HSE06 predicts that VPt3 (P63/mmc) has a density of states within about 0.2 eV of the Fermi level of 0.586 states/eV per atom, a spin polarisation near the Fermi level of 71.23 % and a largest spin moment on one atom of 1.509 μB. When VPt3 (phase not stated) is measured, the ordered moment is 1 μB (for V, 1.7 K, atomically ordered).

r2SCAN+SOC gives the Ag2H2F5 (010) surface (Immm) (thickness t = 9.6 Å) a density of states within about 0.2 eV of the Fermi level of 0.565 states/eV per atom.

AM05 gives HfZr2Zn3 (P4/mmm) a density of states within about 0.2 eV of the Fermi level of 0.253 states/eV per atom.

r2SCAN+SOC gives the Ca2PtPd (110) surface (Fm-3m) (thickness t = 4.9 Å) a density of states within about 0.2 eV of the Fermi level of 0.381 states/eV per atom.

optB88-vdW gives TiNbC2 (P4/mmm) a density of states within about 0.2 eV of the Fermi level of 0.332 states/eV per atom and a mean Fermi velocity of 6.218 10⁵ m/s.

r2SCAN gives Sc2BiO2 (I4/mmm) a density of states within about 0.2 eV of the Fermi level of 0.110 states/eV per atom.

r2SCAN predicts that the Ti6Ru5Ir (001) surface (Immm) (thickness t = 12.9 Å) has a density of states within about 0.2 eV of the Fermi level of 0.578 states/eV per atom.

HISS predicts that a (100)-oriented slab of Ta3Mo (≈9-Å-thick layer, film plane {110} in the underlying cubic frame) has a density of states within about 0.2 eV of the Fermi level of 0.691 states/eV per atom.

LDA gives a free-standing 2D crystal of Sc2PTe2 (R-3m) (3-layer) a density of states within about 0.2 eV of the Fermi level of 0.518 states/eV per atom.

HSE06 gives the (11-20) surface of Zr3TaC2N2 (R-3m) (4.8 Å film) a density of states within about 0.2 eV of the Fermi level of 0.303 states/eV per atom.

rMGGAC predicts that the Nb2IrSi2 (100) surface (P4/mbm) (thickness t = 6.1 Å) has a density of states within about 0.2 eV of the Fermi level of 0.573 states/eV per atom.

PBEsol predicts that the Sc3C (11-20) surface (R-3m) (thickness t = 4.9 Å) has a density of states within about 0.2 eV of the Fermi level of 1.401 states/eV per atom.